Calculated properties

r2SCAN ΔSCF gives an In atom (neighbours O at 2.17, 2.21, 2.24, 2.25 and 2.26 Å; H at 1.85 Å; nearest metal Ga at 3.20 Å; 1.85 Å from the defect) at an O vacancy holding one H (charge -1; as H on metal; the missing O was bonded to 4 In; nearest metals Ga at 1.7 Å, In at 1.7 Å, In at 1.8 Å, In at 3.2 Å and Zn at 3.6 Å) in amorphous In-Ga-Zn oxide (In:Ga:Zn = 4:1:1) (remark: not checked against measurements; a learned potential made the glass; it may ionize in a larger cell; metals trap two of the electrons, and in HSE06 such forms are almost never as stable as charge +1; without the cell's charged background, about 0.2 eV higher per unit of positive charge) an In 3d core-level shift (CLS) from the mean In binding energy in the pristine film of -0.07 eV.

PBEsol on r2SCAN+rVV10 geometries predicts that a freestanding HfO₂ membrane with (001) faces and 6 cation layers, derived from the monoclinic P21/c polymorph (2×1 cell, bare, doped with 2 Y for Hf and 1 O vacancy per 53 Å² cell, dopants in the outermost cation layer) (remark: not checked against measurements) has a solution energy relative to bixbyite Y₂O₃ and monoclinic HfO₂ of -0.276 eV per Y and a change in vacuum-level discontinuity on dopant incorporation (surface near the dopants minus remote surface) of -0.69 eV.

PBE0-D3(BJ)/SMD//B3LYP-D4 with 12 explicit outer waters gives the 1:1 reaction of aqueous [MoO₄]²⁻ with dissolved C₂H₅NO₂ yielding [MoO₃(C₂H₄NO₂)(OH)]²⁻ (ligand, in any protonation state: glycinate) (remark: not checked against measurements, and ωB97M-V/SMD's mean absolute error on binding constants is 1.8 log units) a log10(Keq) at T = 25 °C of -8.7.

r2SCAN on HSE06 geometries gives the Cu_Si defect in diamond cubic elemental silicon (charge -2, spin 1/2, about Cs symmetry, nucleus: Si with 4 Si at 2.36 to 2.37 Å, 5.72 Å from the atom with the most spin, mean of 2 alike) (remark: the isotropic part lacks core polarization) an isotropic part of the ²⁹Si hyperfine tensor of -30.8 MHz and an anisotropic HF interaction constant b for ²⁹Si (defined by A∥ = a + 2b) of -4.23 MHz.

ωB97M-V//ωB97X-D3(BJ) predicts that gaseous Fe(C2H4)(CO)3 (name: tricarbonyl(ethylene)iron) (remark: a ground state's spin is unsure) has an E(singlet) − E(triplet) of 0.13 eV.

r2SCAN+rVV10//rev-vdW-DF2 gives the surface reaction Mo(CH₃)I₃(ads) + H(ads) → MoI₃(ads) + CH₄(ads) on Mo(110) (remark: the same calculation in rev-vdW-DF2 missed its lab check; the path may rise further; only an estimate, as no saddle converged) an energy barrier measured from the isolated adsorbed reactants of 1.10 eV.

r2SCAN+rVV10 on r2SCAN geometries gives copper interstitial in amorphous ZrSiO₄ (EF at midgap) (remark: not checked against measurements; a learned potential made the glass) a lowest-energy charge state of 1 e.

ωB97M-V//ωB97X-D3(BJ) gives the dissociation of Al(SiCl₃)Cl₂⁻ into Al(SiCl₃)Cl and Cl⁻ in the gas phase (remark: not checked against measurements) a fragmentation energy at 0 K of 3.14 eV.

r2SCAN+rVV10 gives the reaction Hf(NMe2)4 → C8H23HfN4* + H* (by C-H scission; Hf(NMe2)4 = tetrakis(dimethylamido)hafnium) at a full inhibitor layer of C6H6 (bound by C6H6 → C6H6*; 2.5 per nm²), less one molecule per cell, on clean (0001) facet of Ru (cell footprint 1.57 nm²) (remark: not checked against measurements; no path to this product was searched; the inhibitors move aside, over an unknown barrier) a ΔE, separated reactants → adsorbed products of -1.65 eV.

DFT (LDA) gives polar orthorhombic (Pca21) Hf₀.₅Zr₀.₅O₂ with Cd on 3.12% of the cation sites and compensating vacancies on 1.56% of the O sites (fully relaxed (zero stress), one Zr₁₆Hf₁₅CdO₆₃ SQS realization, single ferroelectric domain, Voigt axes 1 ∥ long lattice vector and 3 ∥ P counted from fluorite) (remark: not checked against measurements) an elastic modulus C44 of 84 GPa, an elastic modulus C55 of 89 GPa and an elastic modulus C66 of 124 GPa.

DFT-PBEsol gives lattice diffusion of Ni in fcc Cu (remark: the same calculation in r2SCAN missed its lab check) an Arrhenius activation energy for diffusion, including any point-defect formation term of 2.38 eV.

scalar-relativistic r2SCAN predicts that an isolated pair of neutral Sc and Rh atoms (lowest electronic state found, the interaction energy over the bare nuclei's repulsion) (remark: not checked against measurements) has a φ(r = 0.25 Å) of 0.180, a φ(r = 0.3 Å) of 0.144, a φ(r = 0.35 Å) of 0.113, a φ(r = 0.4 Å) of 0.0897, a φ(r = 0.45 Å) of 0.0726 and a φ(r = 0.5 Å) of 0.0595.

DFT-r2SCAN gives tetragonal (P42/nmc) Hf₀.₅Zr₀.₅O₂:Ga with Ga at a cation-site fraction of 6.25% and compensating V_O at an O-site fraction of 1.56% (epitaxially strained to the (111) plane of the polar phase at +3% biaxial strain, in its own lowest-energy orientation, single Hf₁₅Zr₁₅Ga₂O₆₃ SQS) (remark: not checked against measurements; the tetragonal cell is distorted, and is tetragonal only on average) a min(apc, bpc, cpc) of 5.105 Å, a middle pseudocubic lattice parameter of 5.123 Å and a longest pseudocubic lattice constant of 5.266 Å.

ωB97M-V/SMD//B3LYP-D4 predicts that the silicon nitride wet-etch step in which aqueous HF with HCl breaks the Si-N bond of the model cluster Si(NH₂)₃-N(SiH₃)₂ (3 additional explicit water molecules, 1 M preassociated etchant, associative pathway) (remark: this method missed its lab check; probably overstates the barrier, as another protonated group would leave first; ωB97M-V's Si-N barriers are far below those from measured etch rates) has a contribution of the gas-phase electronic energy to Δ‡G at T = 25 °C of 95.4 kJ/mol, an implicit solvation contribution to the free energy barrier at 25 °C of -7.3 kJ/mol, a contribution of the zero-point energy change to the free energy of activation at 25 °C of -11.5 kJ/mol, a finite-temperature enthalpy correction to the Gibbs free energy barrier (without ZPVE) at 25 °C of -4.0 kJ/mol and an entropic barrier −TΔS‡ at 25 °C of 9.1 kJ/mol.

RPBE gives the S_Si defect in CaF2-type cobalt disilicide (remark: not checked against measurements) a defect relaxation volume of 0.6 Å³, a strain derivative of the formation energy under tensile biaxial strain in the (001) plane of -5 meV/% and a strain derivative of the defect formation energy under uniaxial tension along [100] of -1 meV/%.

r2SCAN+rVV10 gives MoO2Cl2 adsorbed on a full inhibitor layer of trichloro(propyl)silane (bound by Si(nPr)Cl3 + H* → SiC3H7Cl2* + HCl; 2.6 per nm²), less one molecule per cell, on a-Si₃N₄ with an areal density of 4.3 per nm² for NH₂ and 4.3 per nm² for NH (cell footprint 1.16 nm²) (remark: one patch of a glass that a learned potential made; the slab has a lower form) a d(O_ads–H_surf), shortest of 2.23 Å, a z(Mo, precursor) − z(top heavy atom, undisturbed layer) of 0.1 Å and a total Bader charge of the adsorbed molecule of -0.03 e.

rev-vdW-DF2 predicts that NiO2 in R-3m has a V/N of 11 Å3/atom.

DFT-HSE06 predicts that Hf on Al's site next to a vacancy of Al in wurtzite AlN in P63mc (in its lowest form at each charge) (remark: not checked against measurements) has a change in defect formation energy at -1.5% volumetric strain under hydrostatic deformation, charge state -2, Fermi level at the VBM of 197 meV, a change in defect formation energy at +1.5% volumetric strain under hydrostatic deformation, charge state -2, Fermi level at the VBM of -207 meV, a ΔE_form (-2% biaxial strain, (001) plane, q = -2, EF at VBM) of 1202 meV, a ΔE_form (+2% biaxial strain, (001) plane, q = -2, EF at VBM) of -1292 meV, a formation enthalpy change of the defect in charge state -2 with uniaxial loading along [100] to -1% strain, preferred orientation, Fermi energy at the valence-band edge of 214 meV and a formation enthalpy change of the defect in charge state -2 with uniaxial loading along [100] to +1% strain, preferred orientation, Fermi energy at the valence-band edge of -255 meV.

ωB97M-V//ωB97X-D3(BJ) gives gaseous CuCp(py) (name: (cyclopentadienyl)(pyridine)copper) a contribution of carbon 2p atomic orbitals to the molecular orbital that loses an electron on vertical ionization of 70 %, a contribution of copper 3d atomic orbitals to the molecular orbital that loses an electron on vertical ionization of 28 % and a √⟨r²⟩ of the orbital emptied upon vertical ionization of 1.9 Å.

r2SCAN+rVV10 predicts that polar orthorhombic (Pca21) ZrO2 with Ge on 6.25% of the cation sites (clamped to the polar phase's (001) plane at -2% biaxial strain, in its own lowest orientation, one quasi-random Zr30Ge2O64 cell) (remark: not checked against measurements) has a min(apc, bpc, cpc) of 4.941 Å, a middle pseudocubic lattice parameter of 5.190 Å and a longest pseudocubic lattice constant of 5.304 Å.

r2SCAN+rVV10 predicts that a surface Ir atom (bonded to 9 Ir, and to C of the adsorbate; 1.1 Å below the adsorbate-free surface's top heavy atom) beside intact adsorbed CoCp(CO)2 on Ir(111)-(2×2) with 0.25 ML of O in fcc sites (surface coverage 0.98 nm⁻²) (remark: partly dissociated, with a bond stretched by over 18%; at best metastable, as a reacted form is lower; a bond of the surface opens) has a d_min(Ir–Ir) of 2.68 Å, a length of the longest iridium–iridium bond of 2.84 Å and a r(Ir_surf–C_ads) of 1.94 Å.

LAK on r2SCAN geometries predicts that an H atom (neighbours Zn at 1.81 Å (which has 5 O), Zn at 1.83 Å (4 O); nearest O at 2.18 and 2.52 Å) with the most spin in its sphere at interstitial H (charge 0; as H on metal; nearest metals Zn at 1.8 Å, Zn at 1.8 Å, Ga at 2.9 Å, Ga at 2.9 Å and Zn at 3.2 Å) in amorphous In-Ga-Zn oxide (In:Ga:Zn = 1:3:6) (remark: a learned potential made the glass; the structure isn't a minimum in HSE06; this form is never the stable one in HSE06) has an A_iso(¹H) of 805 MHz, a smallest-magnitude eigenvalue of the ¹H hyperfine matrix of 803 MHz, a second-strongest principal hyperfine coupling to the hydrogen-1 nucleus of 805 MHz and a ¹H hyperfine coupling tensor principal component (largest in magnitude) of 808 MHz.

DFT-HSE06 gives the Feᵢ defect in 4H-carborundum (lowest-energy state along the hop path) (remark: a rival form or path lies close; not checked against measurements) a V_rel (q = 0) of 9.7 Å³.

DFT-r2SCAN predicts that an extra Bi atom in organosilicate glass (SiCOH) with CH2 as a quarter of its bridges (charge 0, mean over cells) (remark: the glass is a bond-switching model) has a Bader charge of bismuth (Bi) at the beginning of the diffusion hop of 0.31 e, an initial-state total magnetic moment for migration of 2.3 μ_B, a first-neighbor distance of Bi at the starting point of the migration path of 2.88 Å and a host strain energy at the start of the migration path of 1.55 eV.